First-principles data

1. a free-standing (101) film of 6 cation layers cut from tetragonal (P42/nmc) Hf0.5Zr0.5O2, indexed on a 3.6 × 3.6 × 5.2 Å cell, Hf and Zr in alternate planes, with 2 H2O taken up on each face, doped with 2 Y for Hf and 1 O vacancy per 45 Å² cell, dopants in the second cation layer at the face with the higher vacuum level before doping: PBEsol on r2SCAN+rVV10 geometries (remark: not checked against measurements) dissolution energy of bixbyite Y2O3 with displaced host cations forming monoclinic HfO2 -0.364 eV per Y